DFT results

When an N atom (bonded to 4 Mo of the surface) of reacted NF3 (split into N (on Mo) and 3 × F (on Mo)) on bare Mo(110) (coverage 0.89 per nm²) is calculated with r²SCAN+rVV10 (remark: other products may be lower), the shortest bond length N-Mo (to the surface) is 1.94 Å, the longest bond length N-Mo (to the surface) is 2.40 Å and the height above the adsorbate-free surface's top heavy atom is 1.1 Å.